Zr2Nb3C2N3 (No. 160) (at 3 GPa) was studied in CHGNet 0.3.0 (machine-learned potential), where its volume per atom equals 12 Å³ per atom.